crystal	space group	case	method	remark	result	experiment
VPdGeSi	#31	with the lattice vectors of HfPdGeSi	DFT (r2SCAN)	-	D(E) averaged from about 0.2 eV below to about 0.2 eV above EF 0.761 states/eV per atom; spin polarisation in the vicinity of the Fermi level 7.81 %; maximum local spin moment 1.916 μB	-
MnCoNi4	#25	under 10 GPa pressure	hybrid DFT (HSE06)	doubtful: the cell isn't fully relaxed	D(E) averaged from about 0.2 eV below to about 0.2 eV above EF 0.314 states/eV per atom; spin polarisation in the vicinity of the Fermi level -32.01 %; maximum local spin moment 3.923 μB	-
Sc2IrNi3	R-3m	-	DFT (r2SCAN)	-	D(E) averaged from about 0.2 eV below to about 0.2 eV above EF 0.915 states/eV per atom; intraband plasma frequency ωp (isotropic average) 3.879 eV; Drude plasma frequency for light polarized in the basal plane 3.876 eV; c-axis Drude plasma frequency 3.885 eV; orientation-averaged ρλ product 10.48 10⁻¹⁶ Ω m²; product of resistivity and electron mean free path in the ab plane 10.39 10⁻¹⁶ Ω m²	-
ZrAg2	#139	-	optB88-vdW	-	D(E) averaged from about 0.2 eV below to about 0.2 eV above EF 0.580 states/eV per atom; ⟨vF⟩ 2.412 10⁵ m/s	-
CaYIr4	#216	+2% biaxial strain parallel to (001)	DFT (r2SCAN)	-	D(E) averaged from about 0.2 eV below to about 0.2 eV above EF 0.863 states/eV per atom; strain-induced change in total energy 10.87 meV/atom; average in-plane stress (tensile positive) 4.828 GPa	-
YRhPO	#129	-	rMS-RPBEl	-	D(E) averaged from about 0.2 eV below to about 0.2 eV above EF 0.468 states/eV per atom	-
Ti2Au2C	#166	-	HSE12s+SOC	-	D(E) averaged from about 0.2 eV below to about 0.2 eV above EF 0.320 states/eV per atom	-
La2Ir2Ni	Immm	+3% biaxial strain in the (001) plane	v2-sregTM	-	D(E) averaged from about 0.2 eV below to about 0.2 eV above EF 0.518 states/eV per atom	-
V4NiGa	#65	-	DFT-PBEsol	-	D(E) averaged from about 0.2 eV below to about 0.2 eV above EF 1.512 states/eV per atom; intraband plasma frequency ωp (isotropic average) 3.090 eV; orientation-averaged ρλ product 10.36 10⁻¹⁶ Ω m²	-
TiHfNiAu	#99	-	DFT (r2SCAN)	-	D(E) averaged from about 0.2 eV below to about 0.2 eV above EF 0.639 states/eV per atom; ⟨vF⟩ 3.390 10⁵ m/s; intraband plasma frequency ωp (isotropic average) 3.914 eV; Drude plasma frequency for light polarized in the basal plane 4.187 eV; c-axis Drude plasma frequency 3.301 eV; orientation-averaged ρλ product 13.16 10⁻¹⁶ Ω m²	-
Au	Fm-3m	+1.5% uniaxial strain along [111], other dimensions held	WC	-	D(E) averaged from about 0.2 eV below to about 0.2 eV above EF 0.281 states/eV per atom; ⟨vF⟩ 13.67 10⁵ m/s; intraband plasma frequency ωp (isotropic average) 8.956 eV; Drude plasma frequency for light polarized in the basal plane 8.976 eV; c-axis Drude plasma frequency 8.915 eV; orientation-averaged ρλ product 8.521 10⁻¹⁶ Ω m²	unstrained Au (Fm-3m): plasma energy 9.01 eV (unscreened Drude value), plasma energy 9.06 eV (Drude fit to measured dielectric function)
Y3PS2	P-3m1	-	vdW-DF3-opt2	-	D(E) averaged from about 0.2 eV below to about 0.2 eV above EF 0.371 states/eV per atom	-
CdSiN2	I-4m2	on the lattice of CdCN2	DFT (r2SCAN)	-	D(E) averaged from about 0.2 eV below to about 0.2 eV above EF 0.069 states/eV per atom	-
HfZrTa2Si2	#107	-	vdW-DF-cx	-	D(E) averaged from about 0.2 eV below to about 0.2 eV above EF 0.493 states/eV per atom	-
kotulskite (PdTe)	P63/mmc	-0.5% biaxial strain in the (0001) plane	DFT (r2SCAN)	-	D(E) averaged from about 0.2 eV below to about 0.2 eV above EF 0.515 states/eV per atom; ⟨vF⟩ 5.772 10⁵ m/s; strain-induced change in total energy 0.547 meV/atom; average in-plane stress (tensile positive) -0.785 GPa	-
Sc2AsTe	#194	-1% biaxial strain parallel to (0001)	DFT (r2SCAN)	-	D(E) averaged from about 0.2 eV below to about 0.2 eV above EF 0.517 states/eV per atom; strain-induced change in total energy 2.012 meV/atom; average in-plane stress (tensile positive) -1.458 GPa	-